{"formula": "Fe2SeTe", "sg": "No. 99", "case": "2D sheet, 2 monolayers", "xc": "rev-vdW-DF2", "density of states within about 0.2 eV of the Fermi energy [states/eV per atom]": 0.694, "spin polarization ratio near the Fermi energy [%]": -1.37, "largest local spin magnetic moment μ_spin [μ_B]": 1.760}